{"compound": "otherwise clean Si(001)-2×1 at ε∥ = −1.5%", "system": "reaction SiH2* → SiH* + H* (decomposition of an adsorbed fragment; the group's H moves to a surface Si atom that is two bonds from its site) bridging the two atoms of one dimer (Si and Si), 2.29 nm² cell", "method": "r2SCAN+rVV10", "remark": "the path was followed in a higher electronic state", "change in zero-point energy on reaction [eV]": -0.02}